Pt(111)/w-Al0.67Sc0.33N(0001)/Pt(111) capacitor in short circuit, 8 cation planes thick, ordered alloy with zigzag chains of the rarer cation, fcc Pt strained to fit the film, abrupt single-domain model, with Mo in place of the metal of the electrode's first plane at its top interface by r²SCAN+rVV10 (remark: not checked against measurements; an electrode reconstructed; such voltages were far off in lab checks, mostly with the wrong sign) → built-in bias from the top-minus-bottom electron barrier difference at zero electric displacement -0.86 V
a shorted capacitor of wurtzite Al0.67Sc0.33N (0001) between Mo(110) electrodes, 8 cation planes thick, ordered alloy with zigzag chains of the rarer cation, bcc Mo strained to fit the film, single domain, with Ti in place of the metal of the electrode's first plane at its top interface by TASK on r²SCAN+rVV10 geometries (remark: not checked against measurements; an interface reacted; such voltages were far off in lab checks, mostly with the wrong sign) → built-in bias from the top-minus-bottom electron barrier difference at zero electric displacement -0.68 V
W/o-Hf0.5Zr0.5O2/W stack in short circuit ((001)-oriented Pca2_1 film, (110)-oriented metal), 8 cation planes thick, ordered alloy, bcc W strained to fit the film, abrupt single-domain model, polarization counted from cubic fluorite, with Nb in place of all the outermost cations and 1/2 O added for each outermost cation at its top interface by TASK on r²SCAN+rVV10 geometries (remark: not checked against measurements; such voltages were far off in lab checks, mostly with the wrong sign) → built-in bias from the top-minus-bottom electron barrier difference at zero electric displacement -0.09 V
a shorted capacitor of polar (Pca21) ZrO2 (111) between Ru(0001) electrodes, 6 cation planes thick, hcp Ru strained to fit the film, abrupt single-domain model, polarization counted from cubic fluorite, with 1/2 N added for each outermost cation at its top interface by r²SCAN+rVV10 (remark: not checked against measurements; such voltages were far off in lab checks, mostly with the wrong sign) → built-in bias from the top-minus-bottom electron barrier difference at zero electric displacement 0.17 V